Computed values

| Crystal | System | Method | Remark | log10(k_f/s⁻¹) at 300 °C starting from the adsorbed pre-reaction complex | log10(k_f/s⁻¹) at 400 °C starting from the adsorbed pre-reaction complex |
|---|---|---|---|---|---|
| α-cristobalite SiO2(101) with a single-silanol density of 4.9 nm⁻² | reaction O-SiH2(NMe2)* + H2O → O-SiH2(OH)* + HNMe2 (co-reactant's ligand exchange; following O-H* + SiH2(NMe2)2 → O-SiH2(NMe2)* + HNMe2; the grafted Si is bonded to one O of the surface), periodic cell with a 1.63 nm² cross section | transition-state theory on rev-vdW-DF2//r²SCAN+rVV10 | r2SCAN+rVV10 missed its lab check on barriers | 6.7 | 7.3 |